Calculated properties

[r2SCAN meta-GGA] PdPtSb₂ (P3̄m1): interband imaginary permittivity ε″ at 0.5 eV = 50, interband imaginary permittivity ε″ at 0.75 eV = 43, interband imaginary permittivity ε″ at 1 eV = 40, interband imaginary permittivity ε″ at 1.25 eV = 32, interband imaginary permittivity ε″ at 1.5 eV = 28, interband imaginary permittivity ε″ at 2 eV = 17
[r2SCAN meta-GGA] Ag₂GaAl₄ (R3̄m): interband imaginary permittivity ε″ at 0.5 eV = 158, interband imaginary permittivity ε″ at 0.75 eV = 84, interband imaginary permittivity ε″ at 1 eV = 53, interband imaginary permittivity ε″ at 1.25 eV = 42, interband imaginary permittivity ε″ at 1.5 eV = 48, interband imaginary permittivity ε″ at 2 eV = 24